{"formula": "Mg3Cd2Be5Te10", "sg": "P1", "xc": "r²SCAN+rVV10", "mass per unit volume [g/cc]": 4.87, "signed distance to the hull of all other phases (positive above) [meV per atom]": 36, "E_coh [eV atom⁻¹]": 3.24}
{"formula": "Sc2Co3Ga(0001) surface", "sg": "R-3m, No. 166", "xc": "RPBE", "remark": "on (0001), next to Co and Sc, at a higher saddle than the lowest, with the bond at 1.25 Å", "DFT-RPBE transition state energy for dissociative chemisorption of N2 [eV]": 0.00}